DFT results

Crystal, Case, Theory, Remark, Result
amorphous SiO2 with 4.1 OH per nm², "reaction O-H* + RuO4 → O-RuO3(OH)* at a full inhibitor layer of acetic acid (bound by AcOH + OH* → C2H3O2* + H2O; 3.4 per nm²), less one molecule per cell,, 1.45 nm² cell", HSE06-D3(BJ)//r2SCAN+rVV10, not checked against measurements; one patch of a glass that a learned potential made; the slab has a lower form, "energy of the transition state with respect to the separated reactants 0.93 eV; energy barrier with respect to the adsorbed state 1.47 eV; E_TS(inhibited) − E_TS(uninhibited), each at its best site 0.12 eV"
a-Al2O3 (7.2 OH/nm²), "reaction O-H* + Hf(OtBu)4 → O-Hf(OtBu)3* + tBuOH (Hf(OtBu)4 = tetrakis(tert-butoxo)hafnium), 2.22 nm² cell", optB88-vdW//r2SCAN+rVV10, "r2SCAN+rVV10 missed its lab check on barriers; an approximate top, which may be no true saddle; one patch of a glass that a learned potential made; other bonds change too; the slab has a lower form", energy of the transition state with respect to the separated reactants -2.09 eV